First-principles data

## Ni3Sn4 (C2/m), (001) slab, 10.0 Å slab
DFT-r2SCAN results
DOS near E_F (about ±0.2 eV): 0.544 states/eV per atom

## ReSi4V (C2/m), (100) slab, 11.5 Å slab
DFT-r2SCAN results
DOS near E_F (about ±0.2 eV): 0.435 states/eV per atom

## NiSi (Pmmn), (100) surface, 8.9 Å film
DFT-r2SCAN results
DOS near E_F (about ±0.2 eV): 0.355 states/eV per atom

## AlFe2W (Fm-3m), (110) slab, 6.2 Å slab
DFT-r2SCAN results
remark: not the ground state
DOS near E_F (about ±0.2 eV): 0.956 states/eV per atom
spin polarization near the Fermi level: -30.78 %
maximum site-projected spin moment: 1.783 μB

## BaSi2, (11-20) film, about 10 Å thick, with Sr for the outermost Ba
DFT (LDA) results
DOS near E_F (about ±0.2 eV): 0.344 states/eV per atom

## Au, (111) film, about 9 Å thick, with Mo for the outermost Au
revPBE results
remark: doubtful
DOS near E_F (about ±0.2 eV): 0.768 states/eV per atom

## nickel subsulfide (R32), (0001) slab, 9.3 Å slab
r2SCAN+rVV10 results
DOS near E_F (about ±0.2 eV): 0.790 states/eV per atom

## AuZr2 (I4/mmm), (001) slab, 5.7 Å slab
DFT-PBE results
DOS near E_F (about ±0.2 eV): 1.683 states/eV per atom

## Nb5S2Se2 (C2/m)
DFT-PBEsol results
DOS near E_F (about ±0.2 eV): 0.531 states/eV per atom

## CoFe2Ni (P4/mmm), (110) slab, 6.1 Å slab
DFT (LDA) results
DOS near E_F (about ±0.2 eV): 1.040 states/eV per atom
spin polarization near the Fermi level: -66.82 %
maximum site-projected spin moment: 2.702 μB

## Al2CuNi (P4/mmm), (110) slab, 6.2 Å slab
DFT (LDA) results
remark: doubtful
DOS near E_F (about ±0.2 eV): 0.390 states/eV per atom

## TiV3Al2C2 (P3m1)
DFT-PBEsol results
DOS near E_F (about ±0.2 eV): 0.485 states/eV per atom
G_VRH: 134.1 GPa
aggregate Young's modulus Y (VRH): 320.1 GPa
C11: 345.6 GPa
C12: 81.49 GPa
C13: 96.41 GPa

## V2RuCoSi2 (Pmn21), (100) surface, 7.4 Å film
DFT-PBE results
DOS near E_F (about ±0.2 eV): 0.829 states/eV per atom

## C49-titanium disilicide, (001) slab, 5.4 Å slab
DFT-PBEsol results
remark: doubtful
DOS near E_F (about ±0.2 eV): 0.476 states/eV per atom

## AlI2Ti5 (I4/mmm)
optB88-vdW results
DOS near E_F (about ±0.2 eV): 1.034 states/eV per atom

## FeB (I41/amd), (110) surface, 5.1 Å film
DFT-r2SCAN results
DOS near E_F (about ±0.2 eV): 0.536 states/eV per atom
spin polarization near the Fermi level: -31.16 %
maximum site-projected spin moment: 2.217 μB

## AuGaS2 (R3m)
revPBE+D3(BJ) results
DOS near E_F (about ±0.2 eV): 0.224 states/eV per atom

## FeB-type TiSi (Pnma)
rev-vdW-DF2 results
DOS near E_F (about ±0.2 eV): 0.310 states/eV per atom

## IrCu (P4/mmm), (110) surface, 7.5 Å film
DFT-r2SCAN results
DOS near E_F (about ±0.2 eV): 1.591 states/eV per atom

## CGe5 (P3m1), (11-20) slab, 5.7 Å slab
DFT-PBEsol results
DOS near E_F (about ±0.2 eV): 0.356 states/eV per atom

## Ir3Rh (I4/mmm), (100) slab, 5.7 Å slab
DFT-PBEsol results
DOS near E_F (about ±0.2 eV): 1.310 states/eV per atom

## CuGaSSe (P3m1)
r2SCAN+rVV10 results
DOS near E_F (about ±0.2 eV): 0.185 states/eV per atom
avg. Fermi velocity v_F: 2.349 10⁵ m/s

## B11 CuTi, (101) slab, 13.8 Å slab
DFT-PBE results
DOS near E_F (about ±0.2 eV): 0.822 states/eV per atom

## CrMo2N4W (P-3m1), (11-20) slab, 7.0 Å slab
DFT (LDA) results
remark: doubtful
DOS near E_F (about ±0.2 eV): 0.665 states/eV per atom

## calcium diazenide (I4/mmm), (100) slab, 5.3 Å slab
r2SCAN+D4 results
DOS near E_F (about ±0.2 eV): 0.603 states/eV per atom

## Co2PBr (P-6m2), (11-20) surface, 4.9 Å film
DFT-PBEsol results
DOS near E_F (about ±0.2 eV): 1.070 states/eV per atom

## CoFe, slab cut parallel to the (100) plane, roughly 8 Å in thickness, outermost Fe sites occupied by Ru
DFT-PBE results
remark: doubtful
DOS near E_F (about ±0.2 eV): 1.007 states/eV per atom
spin polarization near the Fermi level: -45.69 %

## LiMg2Sn (Cm), (010) slab, 8.3 Å slab
DFT-PBEsol results
DOS near E_F (about ±0.2 eV): 0.208 states/eV per atom

## C5NbTa2V2 (Immm)
DFT-r2SCAN results
DOS near E_F (about ±0.2 eV): 0.426 states/eV per atom

## ordered Ta0.5Nb0.5C (P-6m2), (11-20) slab, 7.6 Å slab
PW91 results
DOS near E_F (about ±0.2 eV): 0.409 states/eV per atom

## Ag2GeLi, slab cut parallel to the (110) plane, approximately 9 Å thick
LDA (VWN) results
DOS near E_F (about ±0.2 eV): 0.337 states/eV per atom

## CuNiSb2 (P-3m1), (11-20) slab, 8.1 Å slab
DFT-r2SCAN results
DOS near E_F (about ±0.2 eV): 0.397 states/eV per atom